Computed values

BaZnGa3 (I-4m2) by AM05 -> formation energy from the elements -0.4 eV per atom
HfMoSe2Te2 (P-6m2) by rev-vdW-DF2 -> formation energy from the elements -0.5 eV per atom